DFT results

PBEsol predicts that ThRhAs (space group F-43m) (remark: doubtful) has an average electron effective mass of 0.13 mₑ.
LDA gives Fe3Ir (space group P4/mmm) (+2.4% (001) biaxial strain) a net magnetization of 2.1 μB per atom.
HSE06 predicts that Ca2TeSO8 (space group P-4m2) has a calculated bandgap of 5.1 eV.
HSE06 gives Cs2HfBr5I (space group I4mm) (+2% (110) biaxial strain) (remark: doubtful) an average electron effective mass of 1.62 mₑ.